According to HSE06 on r2SCAN geometries, a Ga atom (bonded to 4 O; 2.62 Å from the defect) at interstitial H (charge +1; as a hydroxyl; nearest metals Ga at 2.4 Å, Ga at 2.6 Å, In at 2.7 Å, In at 2.8 Å and Ga at 2.9 Å) in amorphous InGaZnO4 quenched at 270 K/ps (remark: such values missed their lab check; a learned potential made the glass) has a ⁷¹Ga QCC (C_Q) of 22.4 MHz.